Simulation summary

According to rev-vdW-DF2, SiH3 on Cl/Rh(111) at an Cl precoverage of 6.0 atoms/nm² (cell cross-section 1.01 nm^2) (remark: a bond is so stretched that an adsorbate may be little more than its pieces; an adsorbed state may be short-lived) has a shortest bond from adsorbate Si to surface Rh of 2.28 Å, a shortest bond from adsorbate H to surface Rh of 1.61 Å and a Si-H bond length within the adsorbate of 1.49 Å.